PET-MAD-S 1.6 (machine-learned potential) run on Hg2InGa4 (C2/m) finished: bulk modulus = 47 GPa